| Crystal | System | Functional | Minimum Sb–S distance between central atom and ligand [Å] | Longest Sb(center)–S(ligand) distance [Å] | Smallest angle between two Sb–S bonds at the same Sb atom [degrees] | Largest sulfur–antimony–sulfur bond angle [degrees] |
|---|---|---|---|---|---|---|
| gaseous Sb(SMe)3⁻ | doublet, anion of: tris(methanethiolato)antimony | ωB97X-D3(BJ) | 2.427 | 2.608 | 81 | 149 |